r2SCAN+rVV10 predicts that HfAsTe [Immm] has a density of 9.50 g/cm³, an energy above competing phases of 1 meV/atom, a cohesive energy of 5.01 eV/atom and a states at Fermi level of 0.11 per eV per atom.

r2SCAN+rVV10 predicts that NaZr3Te6 [P-31m] has a density of 5.56 g/cm³, an energy above competing phases of -1 meV/atom, a cohesive energy of 4.50 eV/atom and a states at Fermi level of 0.38 per eV per atom.

DFT (r2SCAN) gives hexagonal CdS a density of 4.73 g/cm³ and a cohesive energy of 2.81 eV/atom. Measurements on it find a density of 4.82 g/cm³ (hexagonal, 298 K) and a cohesive energy of 132 kcal/mol.

r2SCAN+rVV10 gives RaNbO2N [P4/mmm] a density of 8.51 g/cm³, an energy above competing phases of 74 meV/atom and a cohesive energy of 6.21 eV/atom.

r2SCAN+rVV10 predicts that KAlSb4 [Pnma] has a density of 4.66 g/cm³, an energy above competing phases of -20 meV/atom and a cohesive energy of 2.95 eV/atom.

r2SCAN+rVV10 predicts that SnP2Se6 [R3] has a density of 4.63 g/cm³, an energy above competing phases of -47 meV/atom and a cohesive energy of 3.20 eV/atom.

r2SCAN+rVV10 gives ordered PbTe0.8Se0.2 [I4/mmm] a density of 8.13 g/cm³, an energy above competing phases of 15 meV/atom and a cohesive energy of 3.33 eV/atom.

DFT (r2SCAN) predicts that Li3CuAg4 [I4/mmm] has a density of 7.11 g/cm³, an energy above competing phases of 35 meV/atom, a cohesive energy of 2.61 eV/atom and a states at Fermi level of 0.28 per eV per atom.

r2SCAN+rVV10 predicts that double perovskite Ba2CdTeO6 has a density of 7.00 g/cm³, an energy above competing phases of -77 meV/atom and a cohesive energy of 4.79 eV/atom.

r2SCAN+U gives Mo4O4(PO4)5 [Cc] a density of 3.21 g/cm³ and an energy above competing phases of 5 meV/atom.

DFT (r2SCAN) predicts that Ni2ZrGe [P21/c] has a density of 8.19 g/cm³, a cohesive energy of 5.32 eV/atom and a states at Fermi level of 0.408 per eV per atom.

DFT (r2SCAN) predicts that In24NbAs7O56 [C2] has a density of 6.99 g/cm³, an energy above competing phases of 32 meV/atom and a cohesive energy of 4.48 eV/atom.

DFT (r2SCAN) predicts that ZrTa2C3 [C2/m] has a density of 11.60 g/cm³, an energy above competing phases of 0 meV/atom, a cohesive energy of 8.23 eV/atom and a states at Fermi level of 0.26 per eV per atom.

DFT (r2SCAN) gives LuAlO3 [P63cm] a density of 7.43 g/cm³, an energy above competing phases of 62 meV/atom and a cohesive energy of 6.84 eV/atom. When LuAlO3 (perovskite, Pnma) is measured, the density is 8.34 g/cm³ (single crystal).

r2SCAN+rVV10 predicts that SrPb3S4 [P4/mmm] has a density of 6.56 g/cm³, an energy above competing phases of 4 meV/atom and a cohesive energy of 4.07 eV/atom.

r2SCAN+rVV10 gives ZrMnGe [Pnma] a density of 7.17 g/cm³, an energy above competing phases of -102 meV/atom, a cohesive energy of 5.23 eV/atom and a states at Fermi level of 0.25 per eV per atom.